DFT results

Compound  Space group  System  Functional  Work function [eV]  expt.
Mo2C  Pbcn  (001) surface, 7.8 Å film  revPBE  3.2  Mo2C (phase not stated): work function 4.74 eV